formula & space group & case & theory & remark & result \\
\hline
InGaZnO₄ & P2/m & O-site Se, Ga and Zn ordered in rows, charge +1, spin 1/2, on the O site with 2 Ga and 2 Zn at a mean 2.03 Å, about Cs symmetry & DD-PBE0 on HSE06 geometries & this charge is never the stable one & net spin magnetization summed over all Ga sites -0.01 electrons; net spin magnetization summed over all In sites 0.00 electrons; net spin magnetization summed over all O sites 0.39 electrons; net spin magnetization summed over all Se sites 0.56 electrons; net spin magnetization summed over all Zn sites 0.06 electrons \\
GaN & - & antisite N on the Ga sublattice, charge -1, spin 1/2, about Cs symmetry & PBEsol on HSE06 geometries & - & net spin magnetization summed over all Ga sites 0.10 electrons; net spin magnetization summed over all N sites 0.90 electrons \\